Calculated properties

Ag2MgGeS4 (space group I-42m), face: (0 0 1)
functional: r2SCAN
γ_(001) for the most stable termination: 0.37 J m-2

Ag2ZnSnS4 (space group I-4), face: (0 0 1)
functional: r²SCAN+rVV10
γ_(001) for the most stable termination: 0.58 J m-2
work function of the most stable (001) termination: 6.17 eV

AlTaO₄ (space group C2/m), face: (0 0 1)
functional: r²SCAN+rVV10
γ_(001) for the most stable termination: 1.11 J m-2

RaO (space group F4̄3m), face: (0 0 1)
functional: r²SCAN+rVV10
γ_(001) for the most stable termination: 0.76 J m-2

Cu₂MgGeSe₄ (space group I4̄)
functional: r2SCAN
γ_(001) for the most stable termination: 0.51 J m-2
work function of the most stable (001) termination: 5.67 eV

Ca₂ScO₃ (space group I4/mmm), face: (0 0 1)
functional: r2SCAN
γ_(001) for the most stable termination: 0.36 J m-2
work function of the most stable (001) termination: 3.32 eV

InSb, face: (0 0 1)
functional: r²SCAN+rVV10
γ_(001) for the most stable termination: 0.67 J m-2

SrPtSb (space group P-6m2), face: (0 0 1)
functional: r2SCAN
γ_(001) for the most stable termination: 0.93 J m-2

gamma-CuI (space group F4̄3m), face: (0 0 1)
functional: r²SCAN+rVV10
γ_(001) for the most stable termination: 0.23 J m-2